Simulation summary

| crystal | theory | remark | reaction energy with each species adsorbed separately [eV] |
|---|---|---|---|
| CH₃NH₂* → CH₃* + NH₂* on Al-terminated NiAl(100) | RPBE//rev-vdW-DF2 | not checked against measurements | -1.53 |